Computed values

* bare Ge(100), with buckled dimers (p(2×2)), surface Ge atom (bonded to 3 Ge, and to S of the adsorbate; 0.5 Å below the adsorbate-free surface's top heavy atom) beside the adsorbed product of the step H2S → SH* + H* (H2S dissociates at a bond to H), coverage 0.78 per nm²: HSE06 ΔSCF on r2SCAN+rVV10 geometries (remark: its lab check passed, but had no case like this; a 3p hole stands in for the 3d one; the product may have lower forms) Ge 3d5/2 binding energy (referenced to the vacuum level of the adsorbate-free surface, calibrated to one measured line) 34.06 eV, Ge 3d5/2 relative binding energy (substrate line set to zero) 0.24 eV